We ran SCAN on a sheet of GeC (two layers, parallel, C over C) and found that its computed smallest direct gap is 1.534 eV.
When a two-dimensional crystal of BiSbTe3 (180°-twisted bilayer, Te-on-Bi stacking) is calculated with HSE06@PBE, the computed smallest direct gap is 0.816 eV.
We ran DFT-PBE on a two-dimensional crystal of WTe2 (180°-twisted bilayer, Te-on-W stacking) and found that its computed smallest direct gap is 1.062 eV.
We ran PBE+D3(BJ) on a two-dimensional crystal of SnS2 and found that its computed smallest direct gap is 1.850 eV.